First-principles data

r²SCAN predicts that Ta on In's site in amorphous InGaZnO4 (mean over sites) (remark: the same calculation in HSE06 failed its lab check; a learned potential made the glass) has a transition level above valence band (+2/0) of 2.08 eV.
r²SCAN predicts that a Na interstitial in amorphous silicon-oxygen (33.3 at.% Si and 66.7 at.% O) (mean value for the sites sampled) (remark: the same calculation in HSE06 failed its lab check; a learned potential made the glass) has a transition level above valence band (+1/0) of 5.85 eV.
HSE06 predicts that Mo on the W site in amorphous tungsten-oxygen (25 at.% W and 75 at.% O) (mean value for the sites sampled) (remark: this method missed its lab check; a learned potential made the glass) has a vertical level above valence band (charge +1 to 0) of 2.72 eV, a vertical level below conduction band (charge +1 to 0) of 1.05 eV, a vertical level above valence band (charge -1 to 0) of 1.99 eV and a vertical level below conduction band (charge -1 to 0) of 1.80 eV.
r2SCAN+rVV10 gives amorphous Al0.59B0.36Si0.05O1.53 (remark: a learned potential made the glass) a density of 2.727 g/cm³, a Young's modulus of 113.418 GPa, a mean coordination of the cations of 4.104, a mean bond length of 1.691 Å and a formation energy of -2.939 eV/atom.
r2SCAN+rVV10 predicts that amorphous Al0.53Y0.24Hf0.23O1.61 (remark: a learned potential made the glass) has a harmonic heat capacity (100 K) of 0.163 J/(g K), a harmonic heat capacity (150 K) of 0.260 J/(g K), a harmonic heat capacity (200 K) of 0.340 J/(g K), a harmonic heat capacity (250 K) of 0.403 J/(g K), a harmonic heat capacity (300 K) of 0.450 J/(g K) and a harmonic heat capacity (400 K) of 0.514 J/(g K).
r2SCAN+rVV10 predicts that amorphous In0.52Si0.28W0.2O1.94 (remark: a learned potential made the glass; this method failed its lab check; its conductivities tend to be low) has a Allen-Feldman thermal conductivity (100 K) of 0.344 W/(m K), a Allen-Feldman thermal conductivity (150 K) of 0.438 W/(m K), a Allen-Feldman thermal conductivity (200 K) of 0.500 W/(m K), a Allen-Feldman thermal conductivity (250 K) of 0.542 W/(m K), a Allen-Feldman thermal conductivity (400 K) of 0.613 W/(m K) and a Allen-Feldman thermal conductivity (500 K) of 0.637 W/(m K).
r2SCAN+rVV10 gives amorphous aluminum magnesium yttrium oxynitride (Al0.51Mg0.29Y0.2O0.936N0.28) (remark: a learned potential made the glass) a density of 3.52 g/cm³.
r2SCAN+rVV10 gives amorphous Hf58Zr42 oxide (remark: a learned potential made the glass) an electronic dielectric constant of 4.46 and a static dielectric constant of 20.6.